Computed values

formula & space group & system & theory & remark & result \\
\hline
Co6Hf2ZrSi6 & C2/m & Fe substituting for Co (site 2 of 2), 1 in 12 & SG4 & - & electronic density of states near the Fermi level (within about 0.4 eV) 0.552 states/eV per atom \\
CuHgF$_5$ & C2/m, #12 & zinc on the copper site, 1-in-4 replacement & DFT (LDA) & doubtful & total magnetization of the cell 0.000 μB; max. atomic spin moment m$_s$ 0.000 μB \\
LuSBr & Pmmn, #59 & selenium on the sulfur site, 1-in-8 replacement & HISS & - & theoretical largest eigenvalue gap in the neighborhood of the Fermi level 4.153 eV; theoretical gap between the highest occupied and lowest unoccupied levels 4.153 eV \\
CuAgCl$_8$ & C2, #5 & - & r2SCAN+D3(BJ) & - & crystal density 2.796 g cm⁻³; mean nearest-neighbor separation 2.150 Å; length of lattice vector a 6.831 Å; length of lattice vector c 6.306 Å; interaxial angle β in the conventional cell 106.4 deg; average distance d$_{avg}$ from Ag to the 4 nearest atoms 2.448 Å \\
MgHfN$_2$ & R$\bar{3}$m, #166 & - & MACE-MPA-0+D3(BJ) (machine-learned potential) & - & cell volume per atom 11 Å³/atom \\
PdZn$_5$ & Amm2, #38 & (110) face, film 7.0 angstroms in thickness & DFT-r2SCAN & - & electron work function 4.5 eV \\
Nb$_3$TiC$_2$Ge$_2$ & P3m1, #156 & - & SevenNet-l3i5 (machine-learned potential) & without LO-TO splitting & highest Γ-point phonon frequency 543 cm⁻¹ \\
Ti$_8$CN$_4$ & R$\bar{3}$m, #166 & neutral vacancy on the titanium sublattice (3-fold site), supercell size: 26 atoms & rMS-RPBEl & - & electronic density of states near the Fermi level (within about 0.4 eV) 0.473 states/eV per atom \\
CaAu$_5$GaGe & Imm2, #44 & - & rev-vdW-DF2 & doubtful: it includes the strain energy of another functional's geometry & mixing energy relative to CaAu$_5$Ga$_2$ and CaAu$_5$Ge$_2$ in the Immm structure -0.287 meV/atom \\
CsMg$_4$P$_2$As & P4/mmm, #123 & tellurium on the arsenic site, 1-in-4 replacement & DFT-HSE06 & - & theoretical largest eigenvalue gap in the neighborhood of the Fermi level 1.619 eV; theoretical gap between the highest occupied and lowest unoccupied levels 0.000 eV \\
ScSbSe$_3$ & Cm, #8 & - & r2SCAN+D3(BJ) & - & length of lattice vector a 6.807 Å; cell parameter along the b axis 3.930 Å; length of lattice vector c 9.747 Å; crystal density 5.286 g cm⁻³; mean nearest-neighbor separation 2.713 Å; average distance d$_{avg}$ from Sb to the 6 nearest atoms 2.893 Å \\
Sr$_2$Ag$_3$ZnAl$_4$ & C222, #21 & indium on the silver site (4-fold site), 1-in-9 replacement & DFT-HSE06 & - & electronic density of states near the Fermi level (within about 0.4 eV) 0.381 states/eV per atom \\
Ti2TaNb8 & C2/m & (001) surface, 12.3 Å film & BEEF-vdW & - & electron work function 3.9 eV \\
Ta$_2$Mo$_3$ & R$\bar{3}$m, #166 & - & PET-OMat-S (machine-learned potential) & - & E$_{form}$ -0.2 eV/atom \\
ScSb & P63/mmc & - & r2SCAN+SOC & - & electronic density of states near the Fermi level (within about 0.2 eV) 0.173 states/eV per atom \\
MgLa$_2$VO$_6$ & R$\bar{3}$, #148 & neutral vacancy on the oxygen sublattice, supercell size: 30 atoms & DFT-r2SCAN & - & total magnetization of the cell 5 μB; max. atomic spin moment m$_s$ 1.441 μB \\